DFT results

When tetragonal YAlGe [No. 109] is calculated with GGA-PBEsol (remark: doubtful), the density of states N(E) averaged over approximately EF ± 0.2 eV is 0.140 states/eV per atom.
We ran GGA-PBEsol on orthorhombic Ga2InP2As [No. 44] (under uniaxial strain of -1.6% in the [100] direction) and found that its energy relative to the unstrained structure is 2.029 meV/atom and its σ (uniaxial, tension positive) is -1.820 GPa.
When hexagonal NaLiS2 [No. 194] (+2.25% isotropic strain within the (0001) plane) is calculated with HSE, the calculated bandgap is 2.17 eV.
When hexagonal KZnP [No. 194] (+2% isotropic strain within the (0001) plane) is calculated with PET-OMat-S+D3(BJ) (machine-learned potential) (remark: without LO-TO splitting), the highest Γ-point phonon frequency is 294 cm-1.
When B2 TiRu (at a pressure of 1.5 GPa) is calculated with GGA-PBEsol, the calculated bandgap is 0.00 eV. Experiment gives TiRu (B2, Pm-3m) at ambient pressure a band gap of 0 eV (a metal, no gap).
We ran LDA on Hg2AsCl [R3m] (remark: without LO-TO splitting) and found that its highest Γ-point phonon frequency is 198 cm-1.
When ScAlO3 [C2/m] (+4.5% biaxial strain in the (001) plane) is calculated with GGA-PBEsol, the lattice parameter a is 13.16 Å, the unit cell dimension b is 3.256 Å, the lattice parameter c is 5.721 Å, the density is 3.331 g/cm^3, the avg. NN distance rNN is 1.848 Å and the minimum distance from Sc to its nearest neighbors is 2.051 Å. Measurements on unstrained ScAlO3 (perovskite, Pnma) find a density of 4.28 g/cm³.
We ran SevenNet-l3i5 (machine-learned potential) on ScAlN2 [P4/mmm] (+2.4% biaxial strain in the (100) plane) and found that its atomic volume is 10.6 Å3/atom.
We ran PBE+U on tetragonal MgGd2Pd2 [No. 127] and found that its largest single-site spin moment (m_max) is 6.970 μ_B.
When AlB2 [P6/mmm] (-3% biaxial strain in the (0001) plane) is calculated with GGA-PBE, the atomic volume is 8.1 Å3/atom.
When cubic Cu2O [No. 224] (+3% isotropic strain within the (111) plane) is calculated with PBE+D3(BJ) (remark: doubtful: it includes the strain energy of another functional's geometry), the energy relative to the unstrained structure is 3.715 meV/atom.
We ran vdW-DF-C09 on Mn2PdZn [P4/mmm] and found that its density of states N(E) averaged over approximately EF ± 0.4 eV is 0.815 states/eV per atom and its largest single-site spin moment (m_max) is 3.779 μ_B.